Calculated properties

Crystal	Symmetry	Method	Bulk modulus [GPa]
In₂CrN₃	C2/m	PBEsol	197
Sb₂AlP₂As	P3̄m1	HSE06	89
V2WSi6	C222	PET-OMat-S (machine-learned potential)	188
NbNi₆Ga	P6̄m2	SevenNet-l3i5 (machine-learned potential)	213
Cd₄Sn₂SeTe₅	P3m1	MACE-MPA-0 (machine-learned potential)	44
PdCd₂	P3̄m1	HSE06	71
Zr₃Sc₃Ru₂Pt₄	I4/mmm	PBEsol	171
BeZn₄Te₅	I4̄m2	PET-MAD-S 1.6 (machine-learned potential)	49